Calculated properties

Within GGA-PBEsol, a Sb dopant on an In site in indium phosphide (InP) (electrically neutral) (remark: from a small supercell, whose images affect the defect strongly) is found to have a Sb–P interatomic distance (4 closest P neighbours) of 2.67 Å.
Within HSE, a Sb dopant on an Al site in zinc-blende aluminum phosphide [F4̄3m, No. 216] (electrically neutral) (remark: from a small supercell, whose images affect the defect strongly) is found to have a Sb–P interatomic distance (4 closest P neighbours) of 2.64 Å.